{"compound": "low-density a-InGaZnO4 (ρ = 5.53 g/cm³)", "system": "Ga atom (bonded to 4 O; 3.88 Å from the defect) at an O vacancy holding one H (charge -1; as H on metal; the missing O was bonded to 2 In and 1 Zn; nearest metals In at 2.0 Å, In at 2.1 Å, Zn at 2.7 Å, Zn at 3.5 Å and In at 3.6 Å)", "method": "r2SCAN", "remark": "such values missed their lab check; a learned potential made the glass; it may ionize in a larger cell; metals trap two of the electrons, and in HSE06 such forms are almost never as stable as charge +1", "quadrupole interaction constant C_Q of the ⁷¹Ga nucleus [MHz]": 19.2, "quadrupolar asymmetry": 0.50}